DFT results

crystal & symmetry & system & experiment & theory & result \\
\hline
BiSb$_3$Se$_6$ & Cm & germanium atom occupying an antimony lattice site (GeSb) (site 3 of 3), 1 out of 9 & - & r2SCAN+rVV10 & cell length a 6.954 Å; unit-cell parameter b 4.042 Å; cell length c 19.45 Å; average of the 6 shortest interatomic distances from the doping site 2.825 Å; volume change per atom -2.006 % \\
ZrTiSe$_4$ & P2/m & antimony atom occupying a zirconium lattice site (SbZr), 1 out of 4 & - & r2SCAN+rVV10 & cell length a 6.074 Å; unit-cell parameter b 3.695 Å; cell length c 6.422 Å; average of the 6 shortest interatomic distances from the doping site 2.724 Å; volume change per atom 0.761 % \\
Hf$_6$TiC$_4$N$_3$ & R3m & oxygen atom occupying a nitrogen lattice site (ON) (site 3 of 3), 1 out of 12 & - & r2SCAN & cell length a 3.227 Å; cell length c 55.08 Å; average of the 6 shortest interatomic distances from the doping site 2.355 Å; volume change per atom 0.074 % \\
Sc$_2$PbHfO$_6$ & R3 & cadmium atom occupying a scandium lattice site (CdSc) (site 2 of 2), 1 out of 8 & - & r2SCAN & cell length a 5.579 Å; cell length c 14.64 Å; average of the 6 shortest interatomic distances from the doping site 2.309 Å; volume change per atom 1.055 % \\
GdFe2B2 & I4/mmm & - & a = 3.558, c = 9.507 Å (CeAl2Ga2 type) & PBEsol & cell length a 3.578 Å; cell length c 9.416 Å; density 8.004 g/cc; average nearest-neighbor distance ⟨d$_{NN}$⟩ 2.173 Å; shortest interatomic distance d$_{min}$ 1.980 Å \\
BaSrS$_2$O$_8$ & P$\bar{3}$m1 & vanadium atom occupying a sulfur lattice site, 1 out of 6 & - & HSE06 & cell length a 5.488 Å; cell length c 8.062 Å; average of the 4 shortest interatomic distances from the doping site 1.694 Å; volume change per atom 2.456 % \\
silver thioaluminate & P3m1 & arsenic atom occupying a silver lattice site (AsAg), 1 out of 9 & - & r2SCAN & cell length a 3.525 Å; cell length c 6.953 Å; average of the 4 shortest interatomic distances from the doping site 2.824 Å; volume change per atom 1.963 % \\
Pb$_3$SnSe$_2$Te$_2$ & P4mm & - & - & r2SCAN+rVV10 & cell length a 4.439 Å; cell length c 12.80 Å \\